First-principles data

When PbSe (Fm-3m) is measured, the smallest direct gap is 0.29 eV (rocksalt, 300 K).
Q: What does hybrid DFT (HSE06) give for B1 lead monoselenide?
A: The calculated smallest direct gap is 0.633 eV.

Q: What does SevenNet-0 (machine-learned potential) give for MgAlCH (#123) (+0.75% strain applied along the [110] axis) (remark: doubtful: it relaxed to a cell whose proportions differ from the given one's by over 8%; without LO-TO splitting)?
A: The highest zone-center phonon is 1128 cm⁻¹.

Task: estimate the PET-OMat-S (machine-learned potential) result for an atomically thin sheet of Ga₆TeSe₂S₃ (ε_xx = +1.6%, other strain components zero, x ∥ shortest lattice vector).
Answer: energy relative to the unstrained cell 1.698 meV/atom and uniaxial stress, positive in tension 1.064 N/m

Task: estimate the DFT (PBEsol) result for MnFePtNi (#47) (-2.4% biaxial strain parallel to (001), zero out-of-plane strain).
Answer: density of states within about 0.4 eV of the Fermi level 0.933 states/eV per atom, largest spin moment on one atom 2.921 μB and mean in-plane stress, positive in tension -11.95 GPa

Q: What does PET-OMAD-S (machine-learned potential) give for tetratantalum hafnium pentacarbide (#166) (ε_biax = -1% in the (0001) plane)?
A: The energy relative to the unstrained cell is 3.226 meV/atom and the mean in-plane stress, positive in tension is -4.689 GPa.

Task: estimate the DFT (PBEsol) result for MoNb₇N₈ (#10).
Answer: formation energy -1.09 eV per atom

Task: estimate the DFT-LDA result for Mg2Ni3P (R-3m).
Answer: density of states within about 0.2 eV of the Fermi level 0.521 states/eV per atom

Experimentally, unstrained FeCr2O4 (spinel, Fd-3m) has a saturation moment per atom of 0.12 μB (4.2 K, at 10 kOe).
Task: estimate the DFT (PBEsol) result for ferrous chromite (#227) (ε_biax = +2% in the (001) plane).
Answer: magnetic moment 0.29 μB per atom

Q: What does DFT (PBEsol) give for In₅GaP₆ (#115) (+1% strain applied along the [001] axis)?
A: The mean transverse strain is -0.341 %.

Task: estimate the DFT (r2SCAN) result for scandium orthoaluminate (#161) (under uniaxial strain of +2% in the [11̄00] direction, other dimensions fixed).
Answer: hole mass (harmonic mean over directions) 1.070 m_e, energy relative to the unstrained cell 4.858 meV/atom and uniaxial stress, positive in tension 7.752 GPa

Task: estimate the PBE+D3(BJ) result for Al4Te2SeS (Pm).
Answer: electron effective mass 0.50 electron masses

Task: estimate the PBE+D3(BJ) result for Na₅Cl₄Br (#139).
Answer: electron effective mass 0.38 electron masses

In the lab, unstrained ZnMn2Te4 (spinel, Fd-3m) shows a = 11 Å (sample contains ZnTe and unknown impurity, X-ray diffraction).
Q: What does DFT (PBE) give for ZnMn₂Te₄ (#227) (ε_biax = -1.5% in the (111) plane)?
A: The lattice constant a is 11.42 Å, the density is 6.114 g/cm³, the mean distance to the nearest neighbour is 2.678 Å, the shortest distance from Zn to its first shell of neighbours is 2.645 Å, the longest distance from Zn to its first shell of neighbours is 2.655 Å and the strain normal to the (111) plane is 1.184 %.

Experimentally, unstrained BN (h-BN, P63/mmc) has a band gap of 5.9 eV (approximate).
Q: What does GFN1-xTB (tight binding) give for h-boron nitride (#194) (ε_biax = -3% in the (0001) plane)?
A: The calculated band gap is 3.62 eV.

Q: What does DFT-LDA give for Zr₂Si₃C₃Sn₂ (#160) (same cell size and shape as Ti₂Si₃C₃Sn₂)?
A: The mean distance to the nearest neighbour is 2.117 Å and the mean distance from the Zr site to its first shell of neighbours is 2.941 Å.

Task: estimate the DFT (r2SCAN) result for ZrSi2CGe2 (Imm2).
Answer: formation energy 0.04 eV per atom

Task: estimate the PET-MAD-S 1.6 (machine-learned potential) result for cubic silver tantalate (same cell size and shape as KTaO₃) (remark: without LO-TO splitting).
Answer: highest zone-center phonon 501 cm⁻¹

Q: What does r2SCAN+D3(BJ) give for orthorhombic silicon(IV) selenide (ε_biax = +1% in the (100) plane)?
A: The hole mass (harmonic mean over directions) is 1.303 m_e, the energy relative to the unstrained cell is 0.969 meV/atom and the mean in-plane stress, positive in tension is 0.581 GPa.

In experiments on CsCl (Pm-3m), the band gap is 8.2 eV.
Task: estimate the LAK result for α-caesium chloride.
Answer: calculated band gap 5.90 eV

Q: What does DFT (PBE) give for Si₂GeO₆ (#5) (ε_biax = +1.6% in the (010) plane)?
A: The longest distance from O to its first shell of neighbours is 1.759 Å and the strain normal to the (010) plane is -0.434 %.

Q: What does DFT (PBEsol) give for Mo₃O (#163)?
A: The volume is 13.1 Å³ per atom.

Q: What does DFT (r2SCAN) give for HfV₄C₃ (#194) (under an applied pressure of 5 GPa)?
A: The change in volume is -2.141 %.

Q: What does MACE-MPA-0 (machine-learned potential) give for Sc₂InAlN₄ (#65) (-2% strain applied along the [100] axis)?
A: The energy relative to the unstrained cell is 5.210 meV/atom and the uniaxial stress, positive in tension is -7.578 GPa.

Task: estimate the LAK result for WRe (#221) (under an applied pressure of 16 GPa).
Answer: volume 15.1 Å³ per atom